DFT results

Compound  System  Functional  Remark  Result
N vacancy near the Si₃N₄/GaN interface, polar faces of GaN  4.0 Å into amorphous Si₃N₄ from interface 2 (N face, (000-1), of GaN), site bonded to 3 Si  TASK  one site in one model; the defect moves or rebonds away from this site; the same calculation in HSE06 missed its lab check  thermodynamic charge transition level ε(+1/-1) referenced to the GaN valence band maximum 2.71 eV
Ga dangling bond (backed by three N) with Si in place of the Ga near the interface of SiO2 on the polar faces of GaN  SiO₂/GaN interface 1, gallium-polar (0001) orientation of the GaN, 0.6 Å into the GaN  TASK  one site in one model; the same calculation in HSE06 missed its lab check  thermodynamic charge transition level ε(+2/+1) referenced to the GaN valence band maximum 1.48 eV; thermodynamic charge transition level ε(+1/0) referenced to the GaN valence band maximum 2.49 eV
near-interface O vacancy in Al₂O₃/GaN(0001)  2.9 Å into amorphous Al₂O₃ from interface 2 (N face, (000-1), of GaN), site bonded to 3 Al  HISS  one site in one model; includes a wider rearrangement of the stack; a lower structure may be missing; the same calculation in HSE06 missed its lab check  thermodynamic charge transition level ε(+2/0) referenced to the GaN valence band maximum 2.08 eV